{"compound": "ordered Mg0.6Zn0.4", "space_group": "Immm", "method": "r2SCAN meta-GGA", "colour CIELAB (L*)": 93, "colour CIELAB (a*)": -1, "colour CIELAB (b*)": -1, "colour CIELAB (C*)": 1}
{"compound": "NaGaHfBr6", "space_group": "P-31c", "method": "r2SCAN+rVV10", "field gradient Vzz (Br) [×10²¹ V/m²]": 16.4, "field gradient's asymmetry (Br)": 0.47, "quadrupole coupling size (Br) [MHz]": 122, "highest NQR line (Br) [MHz]": 63.3}
{"compound": "ZnMnRuO6", "space_group": "P4_2nm", "method": "r2SCAN+U", "electron mass (in the ab plane) [m_e]": 4.8, "electron mass (along c) [m_e]": 10}
{"compound": "VNi5Pt6", "space_group": "Cmmm", "method": "r2SCAN meta-GGA", "computed band gap [eV]": 0.00}
{"compound": "Sr3CrV2O9", "space_group": "P-3m1", "method": "r2SCAN meta-GGA", "Curie temperature [K]": 196, "mean field temperature [K]": 259, "Curie Weiss temperature [K]": -64, "magnon bandwidth [meV]": 498}
{"compound": "ZrFeRu2C", "space_group": "P4/mmm", "method": "r2SCAN meta-GGA", "net moment [μB/atom]": 0.00}
{"compound": "Sr2Ir3", "space_group": "Cmce", "method": "r2SCAN meta-GGA", "plasma frequency [eV]": 3.76, "rms Fermi velocity [×10⁵ m/s]": 4.79, "resistivity times mean free path [×10⁻¹⁶ Ω m²]": 18.2, "lowest plasma frequency [eV]": 0.74, "highest plasma frequency [eV]": 5.06, "resistivity times mean free path along best axis [×10⁻¹⁶ Ω m²]": 10.2}
{"compound": "Ba2SiSe2S2", "space_group": "P21/m", "method": "r2SCAN+rVV10", "distance to the next valence band [eV]": 0.08}
{"compound": "PaOS", "space_group": "P4/nmm", "method": "r2SCAN meta-GGA", "mean Bader basin volume (Pa) [Å³]": 17.0, "mean Bader basin volume (O) [Å³]": 10.7, "mean Bader basin volume (S) [Å³]": 21.9}
{"compound": "V2O3 (vanadium sesquioxide)", "space_group": "P-1", "method": "r2SCAN+U", "energy of formation [eV/atom]": -2.48, "measured": "V2O3 (hexagonal, R-3c): formation enthalpy -2.5264 eV/atom (298 K)"}
{"compound": "Pb2YTaO6", "space_group": "C2/m", "method": "r2SCAN shifted to the HSE06 gap with spin–orbit coupling", "refractive index at 589 nm (along b)": 2.48, "refractive index at 589 nm (nearly perpendicular to the ab plane)": 2.48, "refractive index at 589 nm (at 8° from a)": 2.53}
{"compound": "Pd6PtAu", "space_group": "C2/m", "method": "r2SCAN meta-GGA", "resistivity times mean free path along worst axis [×10⁻¹⁶ Ω m²]": 10.1, "spin polarisation of current [%]": 13}
{"compound": "La4Bi3Te", "space_group": "I4/mmm", "method": "r2SCAN+rVV10", "shear modulus [GPa]": 31.2, "Young's modulus [GPa]": 78.8, "Poisson ratio": 0.26, "density [g/cm³]": 7.62, "hydrostatic bulk modulus [GPa]": 55.5, "universal anisotropy index": 2.0}
{"compound": "PtCu5", "space_group": "C2/m", "method": "r2SCAN meta-GGA", "states at the Fermi level [per eV per atom]": 0.30}
{"compound": "Tl2Ag2HfSe4", "space_group": "C2/m", "method": "r2SCAN+rVV10", "mean electron mass [m_e]": 0.35}
{"compound": "BaP2", "space_group": "C2/m", "method": "r2SCAN+rVV10", "energy of formation [eV/atom]": -0.88}
{"compound": "CuS2", "space_group": "Pa-3", "method": "r2SCAN+rVV10", "colour CIELAB (L*)": 42, "colour CIELAB (a*)": -1, "colour CIELAB (b*)": -29, "colour CIELAB (C*)": 29}
{"compound": "Sr5Si6", "space_group": "Cmmm", "method": "r2SCAN meta-GGA", "elastic constant (C11) [GPa]": 104, "elastic constant (C12) [GPa]": 26.0, "elastic constant (C13) [GPa]": 28.8, "elastic constant (C22) [GPa]": 93.8, "elastic constant (C23) [GPa]": 26.3, "elastic constant (C33) [GPa]": 91.1}
{"compound": "Sn2(OH)2Cl6·5H2O", "space_group": "C2/c", "method": "r2SCAN+rVV10", "computed least direct gap [eV]": 4.08, "computed band gap with spin-orbit coupling [eV]": 4.04}
{"compound": "CaHfAu2", "space_group": "P4/mmm", "method": "r2SCAN meta-GGA", "width of hyperbolic range [eV]": 0.00, "mean interband ε2 from 800 to 2500 nm": 19}
{"compound": "LaMg2Au2Sn2", "space_group": "R-3m", "method": "r2SCAN meta-GGA", "electrons per atom (filled shells, La 5d)": 2.3, "band centre from the Fermi level (filled shells, La 5d) [eV]": -2.22, "electrons per atom (filled shells, La 4f)": 0.2, "band centre from the Fermi level (filled shells, La 4f) [eV]": -1.36, "electrons per atom (filled shells, Au 5d)": 9.7, "band centre from the Fermi level (filled shells, Au 5d) [eV]": -5.15}
{"compound": "Y2Co3NiAs4", "space_group": "P-4m2", "method": "r2SCAN meta-GGA", "states at the Fermi level [per eV per atom]": 0.38}
{"compound": "TlPaCl6", "space_group": "C2/m", "method": "r2SCAN with spin–orbit coupling", "valence spin splitting [meV]": 0.00, "valence spin splitting coefficient α [eV Å]": 0.00, "conduction spin splitting [meV]": 0.00, "conduction spin splitting coefficient α [eV Å]": 0.00}
{"compound": "CsRbGd2O4", "space_group": "P-6m2", "method": "r2SCAN shifted to the HSE06 gap", "refractive index at 589 nm (across c)": 1.97, "refractive index at 589 nm (along c)": 1.90}